First-principles data

DFT (PBEsol) predicts that ordered AlAs0.25Sb0.75 (space group Pmm2, No. 25) has a conduction-band effective mass of 0.16 m₀. DFT (PBEsol) predicts that YSc2In3S6 (space group C2/m, No. 12) (remark: doubtful) has a conduction-band effective mass of 1.00 m₀. AK13 predicts that BaAs (space group P-62m, No. 189) has a conduction-band effective mass of 0.47 m₀. r2SCAN meta-GGA predicts that Ba4Au2AsP (space group P2/m, No. 10) (remark: doubtful) has a conduction-band effective mass of 0.32 m₀. DFT (PBEsol) predicts that LaY3Ag4Te8 (space group P1, No. 1) has a conduction-band effective mass of 0.55 m₀. r2SCAN meta-GGA predicts that Mg2LiTlSe4 (space group Cm) has a conduction-band effective mass of 0.16 m₀. r²SCAN+rVV10 gives InGaB2N4 (space group I-42m) a conduction-band effective mass of 0.28 m₀. DFT-LDA gives Cd2SnGeN4 (space group I-4, No. 82) a conduction-band effective mass of 0.09 m₀. MS0 gives K2OsO2Br2Cl2 (space group Fmmm, No. 69) (remark: doubtful) a conduction-band effective mass of 5.98 m₀. r2SCAN meta-GGA gives CsNaZn2P2 (space group P-3m1, No. 164) a conduction-band effective mass of 0.44 m₀. BEEF-vdW gives SnGeSeTe (space group R3m, No. 160) a conduction-band effective mass of 0.23 m₀. HSE06 hybrid DFT predicts that HgMg3SeTe3 (space group P3m1, No. 156) has a conduction-band effective mass of 0.13 m₀. r²SCAN+D3(BJ)-ATM predicts that ordered SrS0.25Se0.75 (space group Pmmm, No. 47) (remark: doubtful) has a conduction-band effective mass of 0.39 m₀. DFT (PBEsol) predicts that Be2HgZnS4 (space group P3m1) has a conduction-band effective mass of 0.24 m₀. r2SCAN meta-GGA predicts that In3AlAs3Sb (space group Pmm2, No. 25) has a conduction-band effective mass of 0.03 m₀. DFT-LDA gives Mg2HgTe3 (space group Cc, No. 9) a conduction-band effective mass of 0.11 m₀.